According to HSE06@PBE, InGaSSe [P3m1] (-3% biaxial strain in the (0001) plane) has a theoretical band gap of 2.00 eV.
At the PET-OMat-S (machine-learned potential) level, orthorhombic PtSi [Pnma] (remark: without LO-TO splitting) shows a highest zone-center phonon frequency of 407 cm-1.
At the optB86b-vdW level, cubic barium ruthenate shows a theoretical band gap of 0.00 eV.
According to PBE, 3C-SiC [F-43m] (+2.25% biaxial strain in the (110) plane) has a static dielectric constant of 10.5. Experiment gives unstrained SiC (3C, F-43m) a static permittivity of 9.7 (300 K).
According to PBEsol, GaAlO₃ [Cm] (+3% uniaxial strain along [001], other dimensions held) has a hole mass (harmonic mean over directions) of 3.443 m_e, an energy relative to the unstrained cell of 9.059 meV/atom and a uniaxial stress, positive in tension of 9.992 GPa.
At the PET-OMAD-S (machine-learned potential) level, GeSi₃O₈ [P3] (-0.5% biaxial strain in the (0001) plane) shows a volume of 16.2 Å³/atom.
At the PBEsol level, AlGaS₃ [R32] shows a bulk modulus of 99 GPa.
At the PBEsol level, BaZrO3 [Pm-3m] (on the lattice of BaMoO3) shows a bulk modulus of 264 GPa.
According to PBE+U, Ba3VMn2O9 [R-3m] has a volume of 13.8 Å³/atom.
According to r²SCAN, C14 Laves phase NbFe₂ [P6₃/mmc] (no spin) has a volume of 12.5 Å³/atom.
At the GFN1-xTB (tight binding) level, Al4PSbAs2 [I-4] (+2.4% biaxial strain in the (001) plane, other dimensions held) shows an energy relative to the unstrained cell of 11.31 meV/atom and a mean in-plane stress, positive in tension of 3.129 GPa.
At the PBE level, CdZnSe₂ [Pmc2₁] shows a bulk modulus of 50 GPa.